{"formula": "nickel disilicide", "sg": "I4/mcm, #140", "case": "neutral nickel antisite on the silicon site, under +0.8% of biaxial strain in the (001) plane, 24-atom cell", "xc": "GGA-PBE", "density of states within about 0.4 eV of the Fermi level [states/eV per atom]": 0.332}
{"formula": "Si2GeSn", "sg": "P-6m2", "case": "Sb substituting for Sn, 1 in 8", "xc": "GGA-PBEsol", "density of states within about 0.4 eV of the Fermi level [states/eV per atom]": 0.167}
{"formula": "IrPt2Ni5Si8", "sg": "Pm", "case": "neutral Pt-on-Ni antisite (site 2 of 5), 32-atom cell", "xc": "GGA-PBEsol", "density of states within about 0.4 eV of the Fermi level [states/eV per atom]": 0.260}
{"formula": "rock salt yttrium monophosphide", "sg": "Fm-3m, #225", "case": "barium incorporated on the yttrium sublattice, 1 in 16", "xc": "r2SCAN+SOC", "density of states within about 0.4 eV of the Fermi level [states/eV per atom]": 0.139}
{"formula": "Cu-Al compound CuAl7", "sg": "C2/m, #12", "case": "silicon incorporated on the aluminum sublattice (site 3 of 4), under -3.6% of biaxial strain in the (001) plane ({111} on the underlying cubic axes), 3.57% Si", "xc": "DFT-LDA", "density of states within about 0.4 eV of the Fermi level [states/eV per atom]": 0.358}
{"formula": "C54 titanium disilicide", "case": "niobium incorporated on the titanium sublattice, 25% Nb", "xc": "r2SCAN meta-GGA", "density of states within about 0.4 eV of the Fermi level [states/eV per atom]": 0.269}
{"formula": "ordered Si0.875Ge0.125", "sg": "R3, #146", "case": "phosphorus incorporated on the germanium sublattice, 1 in 4", "xc": "r2SCAN meta-GGA", "density of states within about 0.4 eV of the Fermi level [states/eV per atom]": 0.152}
{"formula": "Mn-Fe-Ni compound MnFeNi", "sg": "P3m1, #156", "xc": "DFT-LDA", "density of states within about 0.4 eV of the Fermi level [states/eV per atom]": 1.387}
{"formula": "rutile ruthenium oxide", "case": "neutral carbon interstitial, 24-atom cell", "xc": "DFT-LDA", "density of states within about 0.4 eV of the Fermi level [states/eV per atom]": 0.539}
{"formula": "lithium titanium sulfide LiTi3S6", "sg": "P-3m1, #164", "xc": "PBE+D3(BJ)", "density of states within about 0.4 eV of the Fermi level [states/eV per atom]": 0.351}
{"formula": "TaMoCN", "sg": "P3m1, #156", "case": "titanium incorporated on the tantalum sublattice (next to 6 C), 1 in 8", "xc": "GGA-PBE", "density of states within about 0.4 eV of the Fermi level [states/eV per atom]": 0.362}
{"formula": "palladium platinum cobalt oxide PdPtCo2O4", "sg": "P2/m, #10", "xc": "GGA-PBE", "density of states within about 0.4 eV of the Fermi level [states/eV per atom]": 0.307}
{"formula": "CSi2", "sg": "P-3m1, #164", "case": "tin incorporated on the carbon sublattice, 1 in 8", "xc": "GGA-PBEsol", "density of states within about 0.4 eV of the Fermi level [states/eV per atom]": 0.188}
{"formula": "barium copper zinc arsenide BaCuZnAs2", "sg": "I-4m2, #119", "case": "nickel incorporated on the zinc sublattice, 11.1% Ni", "xc": "r2SCAN meta-GGA", "density of states within about 0.4 eV of the Fermi level [states/eV per atom]": 0.400}
{"formula": "CoNi3SiGe3", "sg": "Pm, #6", "xc": "r2SCAN+rVV10", "density of states within about 0.4 eV of the Fermi level [states/eV per atom]": 0.316}
{"formula": "molybdenum monoarsenide", "sg": "P6_3/mmc, #194", "xc": "GGA-PBEsol", "density of states within about 0.4 eV of the Fermi level [states/eV per atom]": 0.486}
{"formula": "Ge3C", "sg": "P-4m2, #115", "case": "gallium incorporated on the germanium sublattice (site 2 of 4), 16.7% Ga", "xc": "GFN1-xTB (tight binding)", "density of states within about 0.4 eV of the Fermi level [states/eV per atom]": 0.167}
{"formula": "KMo2AgC2", "sg": "P-6m2", "case": "Cu substituting for Ag, 1 in 4", "xc": "GGA-PBE", "density of states within about 0.4 eV of the Fermi level [states/eV per atom]": 0.660}
{"formula": "tin germanide SnGe2", "sg": "P3m1, #156", "xc": "GGA-PBEsol", "density of states within about 0.4 eV of the Fermi level [states/eV per atom]": 0.091}
{"formula": "tantalum monocarbide", "sg": "P6_3mc, #186", "case": "gallium incorporated on the tantalum sublattice (site 2 of 2), 1 in 16", "xc": "vdW-DF-cx", "density of states within about 0.4 eV of the Fermi level [states/eV per atom]": 0.425}
{"formula": "silver subfluoride (Ag2F)", "case": "bismuth incorporated on the silver sublattice, 1 in 18", "xc": "GGA-PBEsol", "density of states within about 0.4 eV of the Fermi level [states/eV per atom]": 0.167}
{"formula": "Pd-Cd compound PdCd3", "sg": "Pm-3m, #221", "case": "copper incorporated on the palladium sublattice, 1 in 8", "xc": "GGA-PBE", "remark": "doubtful", "density of states within about 0.4 eV of the Fermi level [states/eV per atom]": 0.314}
{"formula": "hafnium niobium aluminum carbide HfNbAlC", "sg": "P-3m1, #164", "case": "neutral vacant aluminum site, 32-atom cell", "xc": "GGA-PBE", "density of states within about 0.4 eV of the Fermi level [states/eV per atom]": 0.439}
{"formula": "La6In8ICl", "sg": "I4/m, #87", "xc": "WC", "density of states within about 0.4 eV of the Fermi level [states/eV per atom]": 0.475}